Calculated properties

| Compound | Case | Theory | Remark | net Bader charge of the zirconium atom under attack [e] | Atoms-in-molecules (AIM) net charge of the leaving oxygen [e] |
|---|---|---|---|---|---|
| glassy Zr₂Al₂O₇ | reaction Zr-O + H2 → Zr-H + H-O of one molecule with one Zr-O bond, at one 2.16 Å bond picked as typical, with the attacked Zr bonded to 6 O, and the leaving O to 1 Al and 2 Zr at angles of 117° and 125° to the bond, before the molecule comes | r2SCAN+rVV10 | a learned potential made the glass | 2.70 | -1.48 |